Computed values

Crystal & Symmetry & System & Functional & Nearest-neighbor W–N distance (3 N atoms) [Å] & Radial force constant k$_{r}$ between W and each of its 3 nearest N neighbours [eV/Å²] & d(W–N) for the 4th nearest N atom [Å] & Spring constant along the line from tungsten to the 4th closest nitrogen atom [eV/Å²] \\
\hline
wurtzite AlN & No. 186 & substitutional tungsten impurity at the aluminum site ($\mathrm{W_{Al}}$), net charge: +1, number of unpaired electrons: 2 & hybrid DFT (HSE06) & 1.97 & 16.8 & 2.08 & 9.7 \\